DFT results

With PET-OMAD-S (machine-learned potential), we obtain for SrSnSi2 in #123 (under 0.5 GPa) an atomic volume of 22 Å³ per atom.